ZrSeS [P3m1] / G0W0@r²SCAN / calculated minimum direct gap minus fundamental gap from G0W0, excluding exciton binding: 0.69 eV
Ti₆ON₂(103) [Pnnm] / DFT-r2SCAN / workfunction: 3.1 eV
Zn₅Se₄S [R3m] / DFT-r2SCAN / ρ_calc: 5.07 g cm⁻³ / signed distance to the hull of all other phases (positive above): 8 meV per atom / E_coh per atom: 2.90 eV per atom
Cu₂Ga₂TeSe₃ [C2] / r²SCAN+rVV10 / volume: 23 Å^3/atom